formula	symmetry	system	functional	remark	surface energy [J m-2]
V4InC2As	P-6m2	(11-20) surface, 4.5 Å film	hybrid DFT (HSE06)	doubtful: it includes the strain energy of another functional's geometry	2.19
rhombohedral NaS2Zr(11-20) surface	R-3m	3.6 Å slab	DFT (r2SCAN)	-	0.74
tetragonal Sb2Ti5Zn(101) surface	I4/mcm	9.2 Å slab	hybrid DFT (HSE06)	doubtful: it includes the strain energy of another functional's geometry	1.64
trigonal Fe5Ge(11-20) surface	P-3m1	6.0 Å slab	SOGGA	doubtful: it includes the strain energy of another functional's geometry	2.59